{"formula": "Nb2B3(010) (Cmcm)/CrN(100) (Fm-3m) interface", "xc": "r2SCAN+rVV10 with HSE06 band edges", "remark": "this method failed a lab check: a barrier's change between two metals on one substrate", "electron barrier [eV]": 0.27, "hole barrier [eV]": 1.35}
{"formula": "Tl(10-10) (P6_3/mmc)/KF(100) (Fm-3m) interface", "xc": "r2SCAN+rVV10 with HSE06 band edges", "remark": "this method failed a lab check: a barrier's change between two metals on one substrate", "electron barrier [eV]": 3.27, "hole barrier [eV]": 5.13}
{"formula": "HfW2(110) (Fd-3m)/GaP(110) (F-43m) interface", "xc": "r2SCAN+rVV10", "shortest distance across [Å]": 2.38, "interface dipole [eV]": -0.97}
{"formula": "PrSF(001) (P4/nmm)/PtP2(100) (Pa-3) junction", "xc": "r2SCAN+rVV10 with HSE06 band edges", "remark": "4f levels left out", "valence offset (film less substrate) [eV]": -1.69, "conduction offset (film less substrate) [eV]": -1.37}
{"formula": "a-Ga2Si2O7 deposited on GaN", "xc": "r²SCAN", "remark": "a learned potential made the glass", "insulator density [g/cm³]": 3.171, "insulator's optical permittivity": 2.478}
{"formula": "TaC(100) (Fm-3m)/YScO3(001) (Pnma) interface", "xc": "r2SCAN+rVV10", "remark": "this method failed a lab check: work of separation", "work of separation [J/m²]": 2.12}
{"formula": "a-ZrO2 with a MnTa metal gate", "xc": "r2SCAN with HSE06 band edges", "remark": "a learned potential made the glass; doubtful", "hole barrier [eV]": 4.028}
{"formula": "CdS0.875Te0.125/CdS0.6875Te0.3125 on ZnTe(001)", "xc": "HSE06 + SOC", "electron barrier from the first layer into the second [eV]": 0.045, "hole barrier from the first layer into the second [eV]": -0.306, "calculated first layer's gap [eV]": 1.566, "calculated second layer's gap [eV]": 1.304}